DFT results

crystal & space group & case & method & remark & result \\
\hline
4H-SiC & P63mc & Ti-F pair (Ti(Si)–F(C)), minimum-energy configuration at every charge state & DD-r²SCAN & not checked against measurements & Ω_rel for q = +3 with EF at the valence-band maximum 7.8 Å³; charge-state +3 relaxation volume, Fermi level pinned to the conduction band edge 9.3 Å³; strain derivative of the defect formation energy, dE_f/dε, for biaxial tension in the (001) plane, q = +3, EF at the VBM -344 meV/%; lowest slope of formation energy vs. tensile strain among defect orientations, uniaxial stress along [100], charge +3, Fermi level at the valence band maximum -146 meV/%; max. dE_f/dε over orientations (uniaxial stress ∥ [100], tensile ε > 0, q = +3, EF = E_VBM) -123 meV/% \\
hafnon (HfSiO4) & - & P-F pair (P(Si)–F(O)), minimum-energy configuration at every charge state & r2SCAN meta-GGA & the pair may not be bound; not checked against measurements & Ω_rel for q = +2 with EF at the valence-band maximum 1.2 Å³; charge-state +2 relaxation volume, Fermi level pinned to the conduction band edge 9.1 Å³; strain derivative of the defect formation energy, dE_f/dε, for biaxial tension in the (001) plane, q = +2, EF at the VBM -39 meV/%; lowest slope of formation energy vs. tensile strain among defect orientations, uniaxial stress along [100], charge +2, Fermi level at the valence band maximum -45 meV/%; max. dE_f/dε over orientations (uniaxial stress ∥ [100], tensile ε > 0, q = +2, EF = E_VBM) 8 meV/% \\